First-principles data

* RhPt8Al2 [C2/m]: TM density of states within about 0.4 eV of the Fermi energy 0.823 states/eV per atom
* vanadium molybdenum antimonide VMoSb4 [Cm], bismuth atom occupying an antimony lattice site (next to 2 Mo, 3 Sb and 1 V), 1 of 24 replaced: r2SCAN+SOC density of states within about 0.4 eV of the Fermi energy 0.492 states/eV per atom